| Formula | Theory | Result |
|---|---|---|
| arsenic jump along Si(IV)-O-Si(IV) in amorphous SiO2 model A (across bridge 12, Si-O-Si bond angle of 129°) | hybrid DFT (HSE06) | formation energy relative to the atom in crystalline Si 2.70 eV |
| model B of the Si(110)–SiO2 interface with one silicon atom moving along the O–Si⁴⁺–O unit around site 9 (Si–O–Si = 130° and 122°) | PET-MAD (a learned potential, repeats: 2x2x1) | formation energy relative to the atom in crystalline Si 3.69 eV |
| B hopping along O-Si⁴⁺-O in amorphous SiO2, model B (around 1: Si-O-Si 117° and 130°) | HSE06 (CP2K, on relaxed structures, arrangements: 3) | formation energy relative to the atom in crystalline Si 3.07 eV |
| O hopping along Si⁰-Si³⁺-O at a Si(111)/SiO2 interface, model E (entry 50: Si-Si 2.34 Å, Si-O-Si 136°) | r²SCAN (VASP, on a learned potential's structure, repeats: 2x2x1) | formation energy relative to the atom in crystalline Si -0.93 eV |
| atom of germanium migrating along Si(0)–Si(II)–O at the model A (001) Si–SiO2 interface (entry 38, 2.34 Å Si–Si bond, 143° Si–O–Si angle) | hybrid DFT (HSE06) | formation energy relative to the atom in crystalline Si 4.79 eV |
| C jump along Si⁰–Si³⁺–O at Si(110)/SiO2 (model H, entry 17, d_Si–Si = 2.34 Å, θ_Si–O–Si = 129°) | HSE06 (CP2K, on relaxed structures) | formation energy relative to the atom in crystalline Si 1.99 eV |
| Ga migration along the Si³⁺–O–Si⁴⁺ bridge at the Si(001)/SiO2 interface (model B, across site 17, ∠Si–O–Si = 145°) | hybrid DFT (HSE06) | formation energy relative to the atom in crystalline Si 2.22 eV |
| P jump between two O neighbors of Si⁴⁺ in amorphous SiO2 (structure A, around site 100, Si-O-Si = 144° and 140°) | HSE06 (VASP, on relaxed structures, arrangements: 3) | formation energy relative to the atom in crystalline Si 3.85 eV |
| nitrogen jump along Si(IV)-O-Si(IV) in amorphous SiO2 model A (across bridge 40, Si-O-Si bond angle of 154°) | hybrid DFT (HSE06) | formation energy relative to the atom in crystalline Si 3.43 eV; energy change in the hop -0.01 eV; migration barrier 0.11 eV |
| sodium migration step along an O-Si⁴⁺-O unit with 123° and 128° Si-O-Si bridges in the amorphous SiO2 network (structure D, around site 40) | hybrid DFT (HSE06) | formation energy relative to the atom in crystalline Si -0.95 eV |